* cubic ThPtSn (F4̄3m): SevenNet-l3i5 (machine-learned potential) formation energy -1.1 eV per atom
* tetragonal SnSi₄Ge₅ (I4̄m2): PBEsol formation energy 0.0 eV per atom
* SnS2 (I-42d): optB88-vdW (remark: doubtful: it includes the strain energy of another functional's geometry) formation energy -0.5 eV per atom [experiment: SnS2 (P-3m1): formation enthalpy = -154 kJ/mol (298 K)]
* trigonal SrZn₂As₂ (P3̄m1): PBEsol formation energy -0.7 eV per atom
* TaNb2SbO10 (Pm): PBEsol formation energy -2.4 eV per atom
* orthorhombic In₃P₂As (C222): PET-OMat-S (machine-learned potential) formation energy -0.2 eV per atom
* rhombohedral Zn₂GaAl₃O₈ (R3̄m): PBEsol formation energy -2.5 eV per atom
* cubic B₄PN₃ (P4̄3m): PBEsol formation energy -0.6 eV per atom
* tetragonal CoPd₂Si₆ (I4/mmm): PW91 (remark: doubtful: it includes the strain energy of another functional's geometry) formation energy -0.2 eV per atom
* tetragonal MgCu₂GeTe₄ (I4̄): PET-OMat-S (machine-learned potential) formation energy -0.3 eV per atom
* Ta2HfNbV2C4 (Pm): LDA (remark: doubtful: it includes the strain energy of another functional's geometry) formation energy -0.6 eV per atom
* rhombohedral KCu₃O₂ (R3̄m): r2SCAN+D4 (remark: doubtful: it includes the strain energy of another functional's geometry) formation energy -0.7 eV per atom
* trigonal ScNb₂AsS₄ (P3̄m1): PBE formation energy -0.9 eV per atom
* NbMoPt6 (P-6m2): r²SCAN formation energy -0.5 eV per atom
* Ge3Si (Cm): PET-OMAD-S (machine-learned potential) formation energy 0.0 eV per atom
* tetragonal ScBN₂ (P4/mmm): PBE formation energy 0.1 eV per atom
* In5P3As2 (I-4m2): PBE formation energy -0.2 eV per atom
* CdP4 (P21/c): PBEsol formation energy -0.1 eV per atom
* monoclinic Ga₂AlAs₃ (Cc): PET-OMat-S (machine-learned potential) formation energy -0.4 eV per atom
* orthorhombic Ba₂Ge (Pnma): revPBE+D3(BJ) (remark: doubtful: it includes the strain energy of another functional's geometry) formation energy -0.5 eV per atom
* rhombohedral ZrVSiN (R3m): LDA formation energy -1.0 eV per atom
* monoclinic In₃Ga₂AlN₆ (Cm): r²SCAN (remark: doubtful: it includes the strain energy of another functional's geometry) formation energy -0.5 eV per atom
* tetragonal Ba₂SnPbO₆ (P4/mmm): LDA (remark: doubtful: it includes the strain energy of another functional's geometry) formation energy -2.2 eV per atom
* rock-salt VN (Fm-3m): PBE formation energy -1.2 eV per atom [experiment: formation enthalpy = -217.1 kJ/mol (298.15 K)]